DFT results

Task: estimate the HSE06+SOC result for holes in LaRhTeO6 (space group P-31c) (remark: The holes are so heavy that they may hop rather than move in bands, which the calculation assumes).
Answer: Seebeck coefficient at 900 K (doping 1e+18 per cm³) 890 μV/K, Seebeck coefficient at 900 K (doping 1e+19 per cm³) 691 μV/K, Seebeck coefficient at 900 K (doping 1e+20 per cm³) 493 μV/K and Seebeck coefficient at 900 K (doping 1e+21 per cm³) 294 μV/K

Q: What does DFT-r2SCAN give for La₂GaN₃ (space group C2/c) (calculated at 600 K)?
A: The lattice thermal conductivity (a) is 1.6 W/(m K), the lattice thermal conductivity (b) is 1.6 W/(m K) and the lattice thermal conductivity (c) is 1.7 W/(m K).

Task: estimate the DFT-r2SCAN result for Ga₂GeSe₄ (space group Cccm) (remark: has imaginary modes).
Answer: electronic permittivity 11.1, refractive index 3.33, birefringence 0.162, reflectance below the gap 0.289, electronic polarisability 31.1 Å³ per formula unit and highest polar longitudinal frequency 276 cm-1

Task: estimate the r2SCAN+U result for Rb₂NaCoF₆ (space group Immm).
Answer: rms displacement at 298 K (Co, a) 0.088 Å, rms displacement at 298 K (Co, b) 0.085 Å, rms displacement at 298 K (Co, c) 0.084 Å, rms displacement at 298 K (F, a) 0.129 Å, rms displacement at 298 K (F, b) 0.128 Å and rms displacement at 298 K (F, c) 0.122 Å